[PET-MAD-S 1.6 (machine-learned potential)] Hf₂WGa₂ [P4/mbm], neutral tungsten-on-hafnium antisite defect, vs. pure elements, 30 atoms/cell: formation energy = 1.6 eV
[SevenNet-0+D3(BJ) (machine-learned potential)] Ruddlesden-Popper SrGd₂Al₂O₇, neutral aluminum vacancy, vs. pure elements, 48 atoms/cell: formation energy = 11.3 eV
[rev-vdW-DF2] Ba₉In₄N [P1̄], neutral barium-on-indium antisite defect, vs. pure elements, 28 atoms/cell (remark: doubtful: it includes the strain energy of another functional's geometry): formation energy = 1.4 eV
[GGA-PBEsol] Ti₂Pd₂InGa [P6̄m2], neutral gallium-on-indium antisite defect, vs. pure elements, 36 atoms/cell: formation energy = -0.8 eV
[r²SCAN] AgGa₄Al₃ [P1̄], neutral gallium vacancy (12-fold site), vs. pure elements, 32 atoms/cell (remark: doubtful: the cells may differ in a second way, such as a distortion that only some of them made, so their differences needn't come from the stated change): formation energy = 0.2 eV
[r2SCAN+SOC] HfMoGa₆ [P4/mmm], neutral molybdenum vacancy, vs. pure elements, 32 atoms/cell: formation energy = 0.2 eV
[rVV10] Ta2Sn3Se10 [P-1], neutral Ta vacancy, 30-atom cell, from the pure elements: formation energy = 3.3 eV
[vdW-DF-cx] WMo₂VTe₈ [Pmm2], neutral tellurium vacancy (site 3 of 4), vs. pure elements, 24 atoms/cell (remark: doubtful: it includes the strain energy of another functional's geometry): formation energy = 2.4 eV